Task: estimate the PBEsol+SOC result for Al_Sn in triclinic SnGe₆ (P1̄) (1/4 substitution) (remark: doubtful: it includes the strain energy of another functional's geometry).
Answer: substitution energy 0.12 eV

Task: estimate the DFT (r2SCAN) result for orthorhombic FeB₄ (001) (Pnnm) (t_film = 6.0 Å) (remark: doubtful).
Answer: workfunction 5.29 eV